Calculated properties

Crystal  Space group  System  Theory  Mean atomic volume [Å³/atom]
Sr3SnOS4  Pca21  ISPIN = 1  r2SCAN meta-GGA  24.6